| crystal | space group | functional | result |
|---|---|---|---|
| AgS4SnTe | Imma | DFT (r2SCAN) | formation energy -0.1 eV/atom |
| La3AuGa2 | P4/mmm | DFT (r2SCAN) | plasma frequency 3.60 eV; rms Fermi velocity 3.50 ×10⁵ m/s; resistivity times mean free path 18.2 ×10⁻¹⁶ Ω m²; lowest plasma frequency 3.49 eV; highest plasma frequency 3.66 eV; resistivity times mean free path along best axis 18.0 ×10⁻¹⁶ Ω m² |
| HfNb$_2$Cr$_8$Al | R3m | DFT (r2SCAN) | states at the Fermi level per eV per atom of its element (Hf 5d) 0.29; states at the Fermi level per eV per atom of its element (Nb 4d) 0.41; states at the Fermi level per eV per atom of its element (Cr 3d) 0.67; states at the Fermi level per eV per atom of its element (Al 3p) 0.078 |
| AgTi$_3$Se$_6$ | R$\bar{3}$ | DFT (r2SCAN) | formation energy -1.1 eV/atom |
| Sr2CuAg2 | C2/m | DFT (r2SCAN) | nearest neighbours (Cu–Ag) 2.60 Å; nearest neighbours (Sr–Ag) 3.21 Å; nearest neighbours (Sr–Cu) 3.26 Å |
| cobalt phosphoselenide (CoPSe) | Pca2$_1$ | DFT (r2SCAN) | field gradient Vzz (Se) 15.6 ×10²¹ V/m²; field gradient's asymmetry (Se) 0.08 |
| Ti3FeCu2Al3 | P-62m | DFT (r2SCAN) | net magnetic moment 0.0 μB/atom |
| Mg$_2$Ni$_3$Sn | R$\bar{3}$m | hybrid DFT (HSE06) | calculated band gap 0.0 eV |
| K$_4$TlAt$_5$ | I4/mmm | r2SCAN+rVV10 | mean Bader charge (K) 0.81 e; mean Bader charge (Tl) 0.53 e; mean Bader charge (At) -0.76 e |
| KGaSi$_3$O$_8$ feldspar | P$\bar{1}$ | DFT (r2SCAN) | calculated band gap 5.3 eV |
| TmAgSn | P$\bar{6}$2m | DFT (r2SCAN) | resistivity times mean free path along worst axis 104 ×10⁻¹⁶ Ω m² |
| TlMnZrF$_7$ | Cmcm | r2SCAN+U | electrons per atom (filled shells, Tl 6s) 1.9; band centre from the valence band top (filled shells, Tl 6s) -2.37 eV; electrons per atom (filled shells, Tl 6p) 0.3; band centre from the valence band top (filled shells, Tl 6p) -4.05 eV; electrons per atom (filled shells, Mn 3d) 5.1; band centre from the valence band top (filled shells, Mn 3d) -1.25 eV |